Calculated properties

- rhombohedral Na₈Si₇O₁₈ (11-23) (R-3m): r2SCAN (remark: may be polar) surface energy γ 1.41 J m⁻²